Computed values

H interstitial in amorphous InGaZnO4, hydroxyl form, q = -1, O bound to Ga/In at 1.86/2.14 Å, next-closest O to H 1.93 Å away by r2SCAN (remark: a learned potential made the glass; this method's wavenumbers just missed their lab check) => harmonic wavenumber of the O–H stretching mode 3415 cm^-1, O–H bond length 0.982 Å, q_Bader(H) 0.63 e